Computed values

MnNbP2O6 (space group #14) / r2SCAN+U+rVV10 (remark: the magnetic order is undecided) / max. atomic moment: 4.20 μ_B / saturation magnetic polarisation J_s: 0.23 T / lowest energy among non-FM spin configurations, referenced to FM: -2 meV per magnetic atom
CaCoCrWSe6 (space group P-1) / r2SCAN / magnetic moment: 0.00 μB/atom
Mo2N3 (space group #36), (010) face / r2SCAN (remark: perhaps lowered by a distortion) / specific surface energy: 1.03 J/m^2
ZrK3SeBrF4 (space group #107) / r2SCAN / magnetic moment: 0.00 μB/atom
FePd2Au (space group P4/mmm) / r2SCAN / density ρ: 12.85 g/cm^3 / decomposition energy (negative if stable): 23 meV atom⁻¹ / cohesive energy (E_coh): 4.21 eV/atom / electronic density of states at the Fermi level N(E_F): 0.32 per eV per atom
In4YN5 (space group #160) / r2SCAN / density ρ: 6.60 g/cm^3 / decomposition energy (negative if stable): 53 meV atom⁻¹ / cohesive energy (E_coh): 4.18 eV/atom
AlFe2Sb (space group #164) / r2SCAN+rVV10 / enthalpy of formation: -0.14 eV/atom
HfZn2GeO6 (space group #146) / r2SCAN / density ρ: 7.56 g/cm^3 / decomposition energy (negative if stable): 85 meV atom⁻¹ / cohesive energy (E_coh): 5.31 eV/atom